Computed values

SnSi2 in P-3m1 / PET-MAD-S 1.6 (machine-learned potential) / shear modulus (Hill average): 36.17 GPa / Young's modulus (Hill average): 91.57 GPa / elastic constant C11: 118.6 GPa / elastic constant C12: 41.14 GPa / elastic constant C13: 34.15 GPa / elastic constant C33: 130.8 GPa